First-principles data

Calculations on A15 W₃Si (space group Pm3̄n, No. 223) with PBE yield a shear modulus G of 138 GPa and a Young's modulus of 354 GPa.
Calculations on CsCl-type RuSi (space group Pm-3m) with PBE yield a shear modulus G of 102.4 GPa and a Young's modulus of 271 GPa.
With PBEsol, we obtain for Zr5Sb3P (space group P63/mcm) a density ρ of 7.74 g/cm^3 and a D(E_F) of 0.67 per eV per atom.
With r²SCAN linear response, mean field, we obtain for Fe₃O₂F₅ (space group C2, No. 5) (transition: Néel) a mean-field T_N from linear-response exchange constants of 1017 K.
With r²SCAN+rVV10, we obtain for Mn₄O₃Se (space group P4̄m2, No. 115) a maximum atomic magnetic moment μ_max of 3.84 μ_B, a μ_0M_s of 0.00 T and a ferromagnetic stabilization energy relative to the lowest competing magnetic order of -283.8 meV per magnetic atom.
With r²SCAN+rVV10, we obtain for BeHPO₄·5H₂O (space group P1, No. 1) a density ρ of 1.91 g/cm^3, an energy above the lowest-energy combination of other phases of 15 meV per atom and a cohesive energy E_c of 4.13 eV/atom.
Calculations on BiMnRuO₆ (space group P312, No. 149) with r2SCAN yield a maximum atomic magnetic moment μ_max of 2.44 μ_B, a μ_0M_s of 0.00 T and a ferromagnetic stabilization energy relative to the lowest competing magnetic order of -94 meV per magnetic atom.
Calculations on Sr3NbN3 (space group Cmcm) with r2SCAN yield a V/N of 20.1 Å³/atom.
With HSE06, we obtain for Mg5TeO6(TeO3)2 (space group P3) a calculated minimum vertical gap between the valence and conduction bands of 5.03 eV.
With r2SCAN, we obtain for NaSbO₃ (space group R3̄c, No. 167) a density ρ of 5.60 g/cm^3, an energy above the lowest-energy combination of other phases of 61 meV per atom and a cohesive energy E_c of 4.16 eV/atom. When NaSbO3 (brizziite, R-3) is measured, the density is 4.95 g/cm³ (calculated from X-ray cell).
Calculations on CrSiSe₃ (space group R3̄, No. 148) with r²SCAN+rVV10 yield a density ρ of 4.78 g/cm^3, an energy above the lowest-energy combination of other phases of -26 meV per atom and a cohesive energy E_c of 4.00 eV/atom.
With HSE06, we obtain for MgBeS2 (space group P3m1) a calculated band gap of 3.81 eV.